- nickel (Ni) (No. 225), vacancy: RPBE (remark: this method missed its lab check) isotropic principal value of the elastic dipole (positive if it expands the crystal) -4.3 eV
- diamond cubic silicon, interstitial silver atom, energetically preferred configuration in each charge state: DD-r2SCAN isotropic principal value of the elastic dipole (positive if it expands the crystal) (charge +1, Fermi level at the valence band top) 8.7 eV
- rocksalt titanium nitride, interstitial hydrogen atom, in the lowest-energy configuration along its migration path: DFT-PBEsol (remark: a rival form or path lies close; not checked against measurements) isotropic principal value of the elastic dipole (positive if it expands the crystal) 4.9 eV
- fcc iridium, substitutional yttrium: DFT (r2SCAN) (remark: the same calculation in PBEsol missed its lab check) isotropic principal value of the elastic dipole (positive if it expands the crystal) 19.3 eV
- β-silicon carbide, molybdenum atom occupying a silicon lattice site, energetically preferred configuration in each charge state: DFT (r2SCAN) (remark: not checked against measurements) isotropic principal value of the elastic dipole (positive if it expands the crystal) (charge 0) 10.7 eV
- CaF2-type nickel disilicide, nickel on the silicon site: DFT-PBEsol (remark: not checked against measurements) isotropic principal value of the elastic dipole (positive if it expands the crystal) -7.5 eV
- zincblende SiGe, chromium atom occupying a silicon lattice site, ordered alloy, lowest-energy configuration for each charge state: DD-r2SCAN (remark: not checked against measurements) isotropic principal value of the elastic dipole (positive if it expands the crystal) (charge 0) 2.6 eV
- bcc iron (No. 229), substitutional cobalt: DFT-PBEsol (remark: the same calculation in RPBE missed its lab check) isotropic principal value of the elastic dipole (positive if it expands the crystal) 1.2 eV